a calculation of effective masses (r²SCAN on HSE06's structure, without spin-orbit coupling) gives Cs2YInH6 (Fm-3m) an average effective mass of holes of 0.62 m_e, a DOS effective mass of electrons mde of 1.49 m_e, a smallest principal value of the conduction-band effective mass tensor of 0.72 m_e, a m*e along the heaviest axis of 0.72 m_e, an energy separation to the next conduction band at the CBM of 0.88 eV and a DOS effective mass md* for holes of 1.46 m_e.